r²SCAN gives the point defect O_i in silver (Ag) [Fm-3m] (remark: not checked against measurements) a defect formation energy relative to the lowest-energy O site of 0.00 eV.
LAK on r2SCAN geometries predicts that a Zn atom (neighbours O at 1.92, 1.96, 2.00 and 2.33 Å; nearest metal Zn at 2.93 Å; 1.73 Å from the defect) at an O vacancy (charge +1; the missing O was bonded to 1 In and 2 Zn; nearest metals Zn at 1.7 Å, In at 1.9 Å, Zn at 2.3 Å, In at 3.3 Å and Zn at 3.3 Å) in amorphous InGaZnO4 generated with a cooling rate of 270 K/ps (remark: not checked against measurements; a learned potential made the glass; it may ionize in a larger cell; the isotropic part lacks core polarization; this form is never the stable one in HSE06) has a contact hyperfine coupling to the Zn-67 nucleus of 44.8 MHz, a principal ⁶⁷Zn hyperfine coupling constant of smallest magnitude of 39.0 MHz, a ⁶⁷Zn hyperfine tensor eigenvalue of second-largest magnitude of 41.6 MHz and a zinc-67 principal hyperfine parameter A of largest magnitude of 53.9 MHz.